At the LC-ωPBE-D3(BJ)/SMD//B3LYP-D4 level, the aqueous cleavage of the Si-Si bond of Si(SiH3)(OH)2-SiH3 (a cluster model of silicon) by HF2⁻ (6 further explicit waters, etchant at 1 mol/L, associative path) (remark: this method missed its lab check) shows a Gibbs energy of the product complex relative to the separated reactants (25 °C) of -94.9 kJ/mol. At the DFT-PBEsol level, perovskite SrZrO3 with 1 Ga for Zr and 1 F for O in 8 formula units (lowest arrangement found, stress-free, space group P1) (remark: not checked against measurements) shows a lowest zone-center optical phonon (40-atom cell, no LO-TO splitting) of 69 cm-1 and a highest zone-center optical phonon (40-atom cell, no LO-TO splitting) of 784 cm-1. According to rev-vdW-DF2, the reaction Al(iPr-amd)Cl* → AlCl* + iPr-amd* on Al-terminated Ni2Al3(10-11) (iPr-amd: N,N'-diisopropylacetamidinate) (remark: this method puts whole depositions too far uphill) has a reaction energy (each species adsorbed separately) of -0.08 eV. According to harmonic transition-state theory on rev-vdW-DF2, O2* → 2 O* on acac-precovered Rh(211) (1.7 acac/nm²) (1.78 nm² cell, acac: acetylacetonate) (remark: this method missed its lab check on clean surfaces' barriers) has a log10 of the backward rate constant in s⁻¹ (300 °C, per site at unit coverages) of -9.7. At the DFT (r2SCAN) level, the Zr_{Si} defect in TiSi (space group Pnma) shows a Bader charge of Zr of 0.48 e, a magnetic moment of Zr of 0.18 μB, a relaxation volume of 12.3 Å³, a shortest Zr-Ti distance of 2.56 Å and a shortest Zr-Si distance of 2.65 Å. According to ωB97M-V//ωB97X-D3(BJ), an intermediate of the gas-phase ligand exchange Ru(acac)2(CO)2 + AlCl3 → Ru(acac)Cl(CO)2 + Al(acac)Cl2 (singlet, with both the old and the new bonds; acac: acetylacetonate) (remark: not checked against measurements) has an enthalpy at 298 K relative to the separated reactants of -161.2 kJ/mol. According to DD-r²SCAN, the As_{Al} defect in AlN (spin-polarized, total moment 1 μB at charge state +1 and 0 μB at charge state 0) (remark: one charge is never the lowest (negative U)) has a transition level above valence band (+1/0) of 3.46 eV and a transition level below conduction band (+1/0) of 3.19 eV. According to TASK on r²SCAN+rVV10 geometries, the short-circuited Mo(110)/Pca2_1-Hf0.5Zr0.5O2(001)/Mo(110) heterostructure (8 cation planes thick, ordered alloy, bcc Mo strained to fit the film, abrupt single-domain model, polarization counted from cubic fluorite, with 1/6 O added for each outermost cation at its top interface, at the bottom electrode) (remark: the same calculation in r2SCAN+rVV10 missed its lab check; includes any change in the interface's bonding) has a change in the electron barrier on polarization switching (pointing away from the electrode minus toward it) of -0.03 eV. At the harmonic transition-state theory on rev-vdW-DF2 level, the reaction Ir(MeCp)(chd)* → Ir(chd)* + (MeCp)* on Ir(211) precovered with 7.7 NH per nm² (1.82 nm² cell, chd: 1,3-cyclohexadiene) (remark: this method missed its lab check on clean surfaces' barriers; the barrier may be far too high, as the path may not begin at the reactant's lowest pose; may be too fast, as any rise to the separated fragments isn't counted) shows a log10 of the reaction probability per collision from the gas (300 °C, if the layer doesn't block it) of 0.0. According to RPBE//r²SCAN+rVV10, the etch step (*O)2SiF2 + CF4(g) → (*O)SiF3 + *OCF3 (CF4 breaking the Si-O back bond; once the site has reacted with 1 HF) on amorphous SiO2 with an areal fluorine density of 4.1 atoms/nm² (reacting Si: initial d(Si-F) = 1.56, 1.57 Å, d(Si-O) = 1.60, 1.60 Å, 1.60 Å bond broken, 1.45 nm² supercell) (remark: r2SCAN+rVV10 missed its lab check on barriers; one patch of a glass that a learned potential made; one site of one small amorphous model; the surface is metastable, as it has a lower form) has an activation barrier (from the adsorbed state) of 3.51 eV, a transition-state energy (relative to the separated reactants) of 3.73 eV, a reverse barrier of 3.23 eV and an overall barrier (largest rise from any state to a later one) of 3.73 eV. According to DD-r²SCAN, a nearest-neighbor V_{O}–Mg_{Hf} pair in monoclinic HfO2 (3-fold Hf-coordinated O site, mean distance 2.08 Å, total magnetic moment 1 μB for q = +1 and 0 μB for q = 0) (remark: one charge is never the lowest (negative U); the host also self-traps holes; from an extrapolated curve; such barriers missed their lab check, and real ones can be far lower) has a classical capture barrier from the configuration-coordinate curves (hole capture at charge 0) of 0.00 eV and a Marcus capture barrier (hole capture at charge 0) of 0.01 eV. At the r²SCAN+rVV10 level, (Sc, Mo)-codoped t-Hf0.5Zr0.5O2 (P42/nmc) with dopants on 12.5% and 6.25% of cation sites, respectively (relaxed lattice parameters and positions (zero stress), one Hf13Zr13Sc4Mo2O64 SQS, no configurational averaging) shows an effective coordination number of Mo of 4.2, a mean bond length of Mo of 1.816 Å, an effective coordination number of O of 3.2 and a mean bond length of O of 2.107 Å. According to binary-encounter-Bethe (BEB) theory on G0W0 levels//ωB97X-D3(BJ), gaseous Zn(NMe2)2 (name: bis(dimethylamido)zinc) (remark: not checked against measurements) has an electron-impact ionization rate coefficient (Maxwellian electrons, kT = 2 eV) of 8.8e-16 m³/s, an electron-impact ionization rate coefficient (Maxwellian electrons, kT = 3 eV) of 5.4e-15 m³/s, an electron-impact ionization rate coefficient (Maxwellian electrons, kT = 5 eV) of 2.9e-14 m³/s and an electron-impact ionization rate coefficient (Maxwellian electrons, kT = 10 eV) of 1.4e-13 m³/s. According to PBE0-D3(BJ)/SMD//B3LYP-D4 with no outer waters, the aqueous conversion of [Ba(C5H7O2)(H2O)7]⁺ (distorted capped square antiprismatic, singlet, ligand bound by 2 carbonyl O) to [Ba(C5H7O2)(H2O)6]⁺ (dodecahedral, singlet, ligand bound by 2 carbonyl O) (balanced by liquid water; ligand, in any protonation state: acetylacetonate) (remark: not checked against measurements) has a standard Gibbs energy change at 25 °C of -7.4 kJ/mol. According to DFT (r2SCAN), Si2N2O (space group Cmc21) (sinoite structure, axes c < b < a, in tension along [100], other stresses relaxed) (remark: past the first instability in r2SCAN) has a transverse strain (perpendicular to the load and to [010], at 30% tensile strain) of -3.7 %, a transverse strain (perpendicular to the load and to [010], at 31.7% tensile strain) of -4.1 %, a transverse strain (perpendicular to the load and to [010], at 32.5% tensile strain) of -4.0 % and a transverse strain (perpendicular to the load and to [010], at 33.1% tensile strain) of -4.0 %. At the DFT (r2SCAN) level, an In atom (bonded to 5 O at 2.08 to 2.32 Å) (the higher in coupling of 2 such) in amorphous phase of In-Ga-Zn-O with 5:1:3 cation stoichiometry (pristine, quenched model 6) (remark: such values missed their lab check, which had only other elements; a learned potential made the glass) shows a quadrupole coupling C_Q of ¹¹⁵In of 291 MHz and a field-gradient asymmetry η of 0.33. At the hybrid DFT (HSE06) level, the Rh_{Al} defect in ordered Ga0.875Al0.125As (space group F-43m) (chemically ordered alloy, elemental reservoirs (Δμi = 0 for all species)) (remark: a lower state may be missing; a hybrid suits this metal reservoir poorly; not checked against measurements) shows a formation energy with Fermi level in mid gap of 2.17 eV, a most stable charge with Fermi level in mid gap of 0.00 e, a formation energy with Fermi level at valence band top (charge +1) of 1.67 eV and a formation energy with Fermi level at valence band top (charge 0) of 2.17 eV. According to HSE06 on r²SCAN+rVV10 geometries, the AbC AbC-stacked SnSSe/SnSe2 heterobilayer with SnSSe on top, ordered Se-Sn-S from the bottom (stacking listed bottom to top, anions in uppercase, layers strained to a common in-plane lattice constant) (remark: not checked against measurements) has a valence band maximum relative to the vacuum above (at 0.24 of the way from Γ to M) of -6.744 eV, a share of the valence band maximum on layer 1 from the bottom of 96 %, a share of the valence band maximum on layer 2 from the bottom of 4 %, a conduction band minimum relative to the vacuum above (at M) of -5.352 eV, a share of the conduction band minimum on layer 1 from the bottom of 68 % and a share of the conduction band minimum on layer 2 from the bottom of 32 %. According to RPBE on rescaled r²SCAN geometries, an added chlorine atom in amorphous W4N (average over simulation cells, zero-point energy not included) (remark: not checked against measurements; a most stable site has a host atom moved to another place, and a lower one may have been missed; an unconverged hop may be higher; for H in metallic glasses such barriers are mostly above the measured ones; a learned potential made the glass) has an activation energy of diffusion of 2.96 eV. According to DD-PBE0 on HSE06 geometries, Al on Zr's site next to Ga on Zr's site in monoclinic ZrO2 (space group P21/c) (charge -1, spin 1/2, about C1 symmetry, nucleus: Ga with 4 O at 1.91 to 1.93 Å, part of the defect, 2.69 Å from the atom with the most spin) (remark: this charge is never the stable one) has a quadrupole coupling eQVzz/h of ⁶⁹Ga of 33.6 MHz and a net spin on the atom (in its Voronoi cell) of -0.003 electrons. According to DFT (r2SCAN), a nearest-neighbor O_{i}–Al_{Y} pair in cubic Y2O3 (space group Ia-3) (charge +2, C1 symmetry, local vibrational mode: the 2nd highest of 3) has an angle of the motion from a ⟨110⟩ direction (for the defect's O) of 4 degrees. According to harmonic transition-state theory on rev-vdW-DF2, surface Al(C2H5)3 splitting into Al(C2H5)2 and C2H5, all adsorbed, on Al/Ni-terminated NiAl(110) precovered with 2.1 PF3 per nm² (0.94 nm² of surface per periodic cell) (remark: this method missed its lab check on clean surfaces' barriers; may be too fast, as any rise to the separated fragments isn't counted) has a log10 of the forward rate constant in s⁻¹ (200 °C) of 12.4, a log10 of the forward rate constant in s⁻¹ (300 °C) of 12.5, a log10 of the forward rate constant in s⁻¹ (400 °C) of 12.6 and a log10 of the reaction probability per collision from the gas (300 °C, if the layer doesn't block it) of 0.0. According to DFT (r2SCAN), an O atom (bonded to 3 Ga; 2.81 Å from the defect) at an O vacancy with one H 3.0 Å away (charge -1; as H on metal; the missing O was bonded to 3 Ga; the metals nearest to the vacant site are Ga at 1.0 Å, Ga at 1.8 Å, Ga at 2.5 Å, Ga at 3.0 Å and Ga at 3.2 Å) in amorphous-phase Ga2O3 (remark: such values missed their lab check; a learned potential made the glass; metals trap two of the electrons; includes a lasting rearrangement of the glass) has a quadrupole coupling C_Q of ¹⁷O of 7.06 MHz and a field-gradient asymmetry η of 0.49. At the r²SCAN+rVV10//rev-vdW-DF2 level, the reaction HCOOH* → HCO* + OH* on Ru(0001) precovered with 1.3 (Cp) per nm² (1.59 nm² cell) (remark: the same calculation in rev-vdW-DF2 missed its lab check on clean surfaces' barriers; an adsorbed state may be short-lived) shows a reverse activation barrier from the separately adsorbed products of 0.81 eV.